Computed values

[DFT (r2SCAN)] tetragonal Ru₂ThGe₂ in I4/mmm, #139: ε″ (interband, 0.5 eV) = 23, ε″ (interband, 0.75 eV) = 16, ε″ (interband, 1 eV) = 12, ε″ (interband, 1.25 eV) = 12, ε″ (interband, 1.5 eV) = 13, ε″ (interband, 2 eV) = 18